With a collision-limit estimate on PBE0-D3(BJ), we obtain for the gas-phase reaction Ga(acac) → Ga + acac (acac: acetylacetonato) (remark: not checked against measurements) a log10 of an upper bound on the high-pressure rate constant in s⁻¹ (200 °C) of -28.0, a log10 of an upper bound on the high-pressure rate constant in s⁻¹ (300 °C) of -20.1 and a log10 of an upper bound on the high-pressure rate constant in s⁻¹ (400 °C) of -14.5.